Simulation summary

Gd0.333Y2.667GaO6 in Cmc21, random alloy by DFT (r2SCAN) => mixing energy 0.6 meV/atom, interaction parameter 0.019 eV per shared site, density 5.67 g/cm³, volume above Vegard's law 0.0 %
LaTi0.75Pd0.25O3 in Pnma, random alloy by r2SCAN+U (remark: The cell didn't keep the structure that is given, since its atoms moved up to 1.2 Å from their sites, so its values are those of a distorted form) => mixing energy -85.2 meV/atom, interaction parameter -2.272 eV per shared site, density 6.30 g/cm³, volume above Vegard's law 3.4 %